Simulation summary

formula, space group, theory, volume V from ML-potential-only geometry optimization [Å³/atom], formation energy of the structure optimised solely with a machine-learnt potential [eV/atom], energy above the hull after geometry optimization with a machine-learning force field alone [meV atom⁻¹]
Re2GeB2, P-3m1, "a learned potential, which relaxed it where DFT didn't", 11.43, -0.079, 178
Sr2Ni2N, R-3m, "the learned potential PET-OMATPES, at its own relaxed structure and not DFT's", 19.78, -0.166, 208
YZr2, Cmcm, "a learned potential, which relaxed it where DFT didn't", 25.54, 0.073, 73
LaTiN2, P4/nmm, "a learned potential, which relaxed it where DFT didn't", 14.22, -1.514, 107
AgSr3BiO6, R-3c, "a learned potential, which relaxed it where DFT didn't", 15.16, -2.122, -10
Na2CaPd2O4, C2/m, "a learned potential, which relaxed it where DFT didn't", 12.88, -1.539, 50
SrBe2SiP, I4mm, "a learned potential, which relaxed it where DFT didn't", 17.02, -0.412, 142
Ba3Cu2Te, Cmmm, "a learned potential, which relaxed it where DFT didn't", 38.34, -0.593, 134
Rh2HfSb, I4/mmm, "a learned potential, which relaxed it where DFT didn't", 16.57, -0.783, 144
RbZn2BO4, P-62c, "a learned potential, which relaxed it where DFT didn't", 14.29, -2.116, 61
YbNiH2F, P4/mmm, "a learned potential, which relaxed it where DFT didn't", 10.52, -1.076, 369
LiGaTi2O2, R3m, "a learned potential, which relaxed it where DFT didn't", 11.44, -1.995, 92
La2Lu5Pd2Ag2, I4/mmm, "a learned potential, which relaxed it where DFT didn't", 24.39, -0.441, 28
Nb2CuBe3, R-3m, "a learned potential, which relaxed it where DFT didn't", 11.95, -0.125, 40
Sr3Cu2Te, P3m1, "a learned potential, which relaxed it where DFT didn't", 32.88, -0.621, 87
MgPdZnGe, F-43m, "a learned potential, which relaxed it where DFT didn't", 15.59, -0.247, 209
Y4Ru2Sb3, P-3m1, "a learned potential, which relaxed it where DFT didn't", 25.80, -0.845, 156
Zr6PtCd, Pm-3, "a learned potential, which relaxed it where DFT didn't", 20.64, -0.309, 34
BaCu2O2, C2/m, "the learned potential PET-MAD, at its own relaxed structure and not DFT's", 17.72, -1.458, 49
LiHo2Ag3Al2, P-4m2, "a learned potential, which relaxed it where DFT didn't", 18.87, -0.298, 49
YIr3Al2, P6/mmm, "a learned potential, which relaxed it where DFT didn't", 16.66, -0.851, 117
Ca4Ni3Ge, P-3m1, "a learned potential, which relaxed it where DFT didn't", 23.84, -0.133, 189
Ca3PdSn, Pm-3m, "a learned potential, which relaxed it where DFT didn't", 31.65, -0.397, 294
TlTe, P4/mmm, "a learned potential, which relaxed it where DFT didn't", 31.03, -0.156, 71
LiMoBeB3, P3m1, "a learned potential, which relaxed it where DFT didn't", 9.44, -0.102, 200
BiPdI, P213, "a learned potential, which relaxed it where DFT didn't", 26.33, -0.195, 150
Be2PdS3, P42/mmc, "a learned potential, which relaxed it where DFT didn't", 15.55, -1.007, 21
NiBe2B, Fm-3m, "a learned potential, which relaxed it where DFT didn't", 7.64, 0.054, 337
NaPtB, P213, "a learned potential, which relaxed it where DFT didn't", 15.82, -0.043, 201
Y3InP, P4/mmm, "a learned potential, which relaxed it where DFT didn't", 26.62, -0.908, 113
BaPdBi, P213, "a learned potential, which relaxed it where DFT didn't", 31.26, -0.756, 81
Li5Ga2Al4H4, R-3m, "a learned potential, which relaxed it where DFT didn't", 12.04, -0.257, 47